When LiBaSbS3 (space group Pbam) is calculated with r2SCAN meta-GGA, the Λ50 at 300 K (phonon BTE, r2SCAN) is 26.4 nm and the relative weight of four-phonon processes in the scattering of heat-conducting phonons at 300 K (r2SCAN Boltzmann transport) is 6.3 %.